DFT results

Compound & Symmetry & Method & Result \\
\hline
CoMn2Y & F-43m & r2SCAN meta-GGA & ΔE_f 0.06 eV/atom \\
NiAs-type CrSe(11-24) surface & P63/mmc & r2SCAN+rVV10 & surface formation energy 0.76 J m⁻² \\